With DFT (PBE), we obtain for TiHfSr2O6 (Pmm2, #25) (remark: doubtful: it includes the strain energy of another functional's geometry) a formation energy of -3.42 eV per atom.
Calculations on AlCuTi (I4mm, #107) with PET-OMat-S (machine-learned potential) yield a formation energy of -0.30 eV per atom.
With PBE+U, we obtain for Mn12GdErP7 (P-6, #174) a formation energy of -0.70 eV per atom.
With DFT (r2SCAN), we obtain for ScGe2SbSe5 (P3m1, #156) (remark: doubtful: it includes the strain energy of another functional's geometry) a formation energy of -0.66 eV per atom.
Calculations on SnZnCdO4 (Imma, #74) with MACE-MPA-0 (machine-learned potential) yield a formation energy of -1.52 eV per atom.
Calculations on Nb3TiO8 (P-43m) with MACE-MPA-0 (machine-learned potential) yield a formation energy of -2.62 eV per atom.
With DFT (r2SCAN), we obtain for Cr4CaS8 (R-3m, #166) (ferromagnetic) (remark: doubtful: it includes the strain energy of another functional's geometry) a formation energy of -1.11 eV per atom.
Calculations on ScP2S4Cl (P4/mmm) with DFT (r2SCAN) yield a formation energy of -0.52 eV per atom.